First-principles data

formula; case; method; remark; result
hexafluoroacetylacetone (enol) adsorbed on Si(111), with one Cl on each top Si atom; coverage 0.87 per nm², intact; rev-vdW-DF2//r2SCAN+rVV10; not checked against measurements; adsorption energy (negative if bound) -0.36 eV
atomic Cl adsorbed on Si-terminated NbSi2(10-12) precovered with 11.7 F per nm²; 1.53 nm² cell; optB88-vdW//rev-vdW-DF2; "the same calculation in rev-vdW-DF2 missed its lab check on clean surfaces; the surface itself rearranges; the layer rearranges into a lower form than its reference; the layer has a lower arrangement that the search missed; may include a further rebuilding of the surface"; adsorption energy (negative if bound) -3.70 eV
N2O adsorbed on Ru(0001) precovered with 1.9 (MeCp) per nm²; 1.59 nm² cell; optB88-vdW//rev-vdW-DF2; the same calculation in rev-vdW-DF2 missed its lab check on clean surfaces; adsorption energy (negative if bound) -1.40 eV
H2 adsorbed on silicon-terminated RhSi(011) with the MnP structure (lattice axes b < a < c) and a precoverage of 15.2 H per nm²; 1.58 nm² cell; RPBE//rev-vdW-DF2; the same calculation in rev-vdW-DF2 missed its lab check on clean surfaces; "adsorption energy (negative if bound) 0.02 eV; change in adsorption energy from the clean surface (positive if weaker) 0.01 eV"
HBr adsorbate on hydroxylated monoclinic ZrO2(-111) with surface densities of 2.3 nm⁻² terminal OH, 2.3 nm⁻² bridging OH and 2.3 nm⁻² H2O; coverage 0.75 per nm², intact; ωB97M-V//r2SCAN+rVV10; "not checked against measurements; at best metastable, as a reacted form is lower in r2SCAN+rVV10"; adsorption energy (negative if bound) -0.44 eV
SiH2(NEt2)2 adsorbed on hydroxylated β-Ga2O3(010), with 5.8 terminal OH and 5.8 bridging OH per nm²; coverage 0.49 per nm², intact; rev-vdW-DF2//r2SCAN+rVV10; "not checked against measurements; at best metastable, as a reacted form is lower in r2SCAN+rVV10"; adsorption energy (negative if bound) -0.88 eV
octafluorocyclobutane adsorbed on hydroxylated rutile SnO2(110), with 4.7 terminal OH and 4.7 bridging OH per nm²; coverage 0.78 per nm², intact; ωB97M-V//r2SCAN+rVV10; "not checked against measurements; depends on the slab's thickness"; adsorption energy (negative if bound) -0.47 eV
SiH3(NMe2) adsorbed on bare 4H-SiC(11-20); coverage 0.93 per nm², intact; ωB97M-V//r2SCAN+rVV10; "the same calculation in r2SCAN+rVV10 missed its lab check; at best metastable, as a reacted form is lower in r2SCAN+rVV10"; adsorption energy (negative if bound) -1.89 eV
(CH3)3CNH2/Al3Ta(110) (Al-terminated, Al precoverage 17.2 nm⁻²); 1.4 nm² cell; rev-vdW-DF2; this method missed its lab check on clean surfaces; "adsorption energy (negative if bound) -0.98 eV; change in adsorption energy from the clean surface (positive if weaker) 0.19 eV"
cyclo[CH(SiCl3)CHCHCHCH] adsorbed on a Si/Ti-terminated C54-TiSi2(131) slab (axes a < b < c); -; r2SCAN+rVV10//rev-vdW-DF2; "the same calculation in rev-vdW-DF2 missed its lab check; some starts fell apart, so it may be short-lived"; "adsorption energy (negative if bound) -1.91 eV; formation energy (against HCl(g), SiH4(g), CH4(g) and H2(g)) 2.17 eV"
SiH3N(CH3)2/TaSi2(10-12) (Si termination, CH3O precoverage 7.9 nm⁻²); 1.53 nm² cell; r2SCAN+rVV10//rev-vdW-DF2; "the same calculation in rev-vdW-DF2 missed its lab check on clean surfaces; the surface itself rearranges; the layer rearranges into a lower form than its reference; an adsorbed state may be short-lived; it may split as it lands; the layer has a lower arrangement that the search missed; the search may have missed a lower arrangement of the layer; may include a further rebuilding of the surface"; adsorption energy (negative if bound) -0.35 eV
AlH3(N(CH3)3) adsorbed on Rh(111) precovered with 2.5 Me-amd per nm²; 1.57 nm² cell, Me-amd: N,N'-dimethylacetamidinate; RPBE//rev-vdW-DF2; "the same calculation in rev-vdW-DF2 missed its lab check on clean surfaces; it may split as it lands"; adsorption energy (negative if bound) -0.99 eV
SiMe3(NHSiMe3) adsorbed on hydroxylated wurtzite ZnO(0001), with 5.6 bridging OH per nm²; coverage 0.92 per nm², intact; ωB97M-V//r2SCAN+rVV10; "not checked against measurements; the slab has an unscreened polarization field; a bond of the surface opens"; adsorption energy (negative if bound) -1.00 eV
AlI3 adsorbed on Al/Sc-terminated Al3Sc(111) precovered with 2.5 (MeCp) per nm²; 2.03 nm² cell; rev-vdW-DF2; "this method missed its lab check on clean surfaces; the surface itself rearranges; it may split as it lands; may include a further rebuilding of the surface"; adsorption energy (negative if bound) -1.61 eV
Si2H6 on the (110) surface of molybdenum precovered with 3.6 bromine atoms per nm²; 1.12 nm² cell; RPBE//rev-vdW-DF2; "the same calculation in rev-vdW-DF2 missed its lab check on clean surfaces; an adsorbate has partly split; it may split as it lands"; adsorption energy (negative if bound) -2.55 eV
Ta(NMe2)5 adsorbed on a free monolayer of WS2; coverage 0.72 per nm², intact; HSE06-D3//r2SCAN+rVV10; not checked against measurements; adsorption energy (negative if bound) -1.18 eV
aniline adsorbed on fluorinated α-Al2O3(0001), with 5.1 terminal F and 5.1 bridging F per nm²; coverage 0.73 per nm², intact; ωB97M-V//r2SCAN+rVV10; not checked against measurements; adsorption energy (negative if bound) -1.62 eV
Al(CH3)2Cl/RuAl(100) (Al-terminated, Al precoverage 14.9 nm⁻²); 1.07 nm² cell; r2SCAN+rVV10//rev-vdW-DF2; "the same calculation in rev-vdW-DF2 missed its lab check on clean surfaces; the layer is metastable"; "adsorption energy (negative if bound) -1.40 eV; change in adsorption energy from the clean surface (positive if weaker) 0.55 eV"
CO2/GaN(0001) with NH2 and NH3 on the top-layer Ga atoms in a 3:1 ratio; coverage 0.95 per nm², intact; rev-vdW-DF2//r2SCAN+rVV10; "not checked against measurements; the slab has an unscreened polarization field; at best metastable, as a reacted form is lower in r2SCAN+rVV10"; adsorption energy (negative if bound) -0.18 eV
HNMe2 adsorbed on AlN(10-10), with one NH2 on each top Al and one H on each top N; coverage 1.08 per nm², intact; r2SCAN+rVV10; not checked against measurements; adsorption energy (negative if bound) -0.51 eV
AlI3 adsorbed on the mixed aluminum/rhodium-terminated (110) face of RhAl already carrying 15.8 aluminum adatoms per square nanometer; 1.01 nm² cell; RPBE//rev-vdW-DF2; "the same calculation in rev-vdW-DF2 missed its lab check on clean surfaces; the surface itself rearranges"; adsorption energy (negative if bound) -1.35 eV
Al(C2H5)3 adsorbed on Al-terminated γ-TiAl(110) precovered with 17.5 Al per nm²; 1.37 nm² cell; rev-vdW-DF2; this method missed its lab check on clean surfaces; adsorption energy (negative if bound) -1.09 eV
MoO2Cl2 on an initially clean, non-crystalline HfO2 surface; coverage 0.84 per nm², intact; HSE06-D3//r2SCAN+rVV10; "not checked against measurements; one small patch, and a learned potential made the glass"; adsorption energy (negative if bound) -3.23 eV
CF2/fluorinated MgO(111), 13.1 nm⁻² bridging F; coverage 1.09 per nm², intact; r2SCAN+rVV10; not checked against measurements; adsorption energy (negative if bound) -0.16 eV
Ru(acac)3 adsorbed on hydroxylated anatase TiO2(001), with 4.7 terminal OH per nm²; coverage 0.39 per nm², intact; rev-vdW-DF2//r2SCAN+rVV10; "not checked against measurements; the gap nearly closes, so it's sensitive to the cell and method; the real surface's reconstruction is left out"; adsorption energy (negative if bound) -1.24 eV
WCl5 adsorbed at the hydroxylated (111) facet of bixbyite-structured In2O3 bearing 3.4 bridging OH groups per nm²; coverage 0.56 per nm², intact; r2SCAN+rVV10; "not checked against measurements; the gap nearly closes, so it's sensitive to the cell and method; a bond of the surface opens"; adsorption energy (negative if bound) -3.74 eV
SiH4/NiSi2(111) (Si termination, CO precoverage 7.8 nm⁻²); 1.15 nm² cell; RPBE//rev-vdW-DF2; "the same calculation in rev-vdW-DF2 missed its lab check on clean surfaces; the surface itself rearranges; the layer rearranges into a lower form than its reference; an adsorbed state may be short-lived; the layer has a lower arrangement that the search missed; the layer is metastable"; "adsorption energy (negative if bound) 0.37 eV; change in adsorption energy from the clean surface (positive if weaker) 0.27 eV"
Al(CH3CH(CH2)CH3)2(acac) adsorbed on Al/Cu-terminated η2-CuAl(001) (axes b < c < a); acac: acetylacetonate; rev-vdW-DF2; this method missed its lab check; "adsorption energy (negative if bound) -2.44 eV; formation energy (against Al(s), CH4(g), H2O(g) and H2(g)) 6.10 eV"
Al(CH3CH(CH2)CH3)3 adsorbed on Al-terminated θ-CuAl2(001) precovered with 7.1 Cl per nm²; 1.83 nm² cell; RPBE//rev-vdW-DF2; "the same calculation in rev-vdW-DF2 missed its lab check on clean surfaces; the surface itself rearranges; it may split as it lands"; adsorption energy (negative if bound) 0.58 eV
W(NtBu)2(NMe2)2 adsorbed on bare Pt(111); coverage 0.60 per nm², intact; rev-vdW-DF2; the same calculation in r2SCAN+rVV10 missed its lab check; adsorption energy (negative if bound) -3.18 eV
SiH3N(CH3)2/NiSi(111) (Ni/Si termination, Cp precoverage 1.9 nm⁻²); 1.54 nm² cell; rev-vdW-DF2; "this method missed its lab check on clean surfaces; an adsorbed state may be short-lived"; adsorption energy (negative if bound) -0.73 eV
WF6 on freestanding 1L-MoSe2; coverage 0.66 per nm², intact; rev-vdW-DF2//r2SCAN+rVV10; not checked against measurements; adsorption energy (negative if bound) -0.23 eV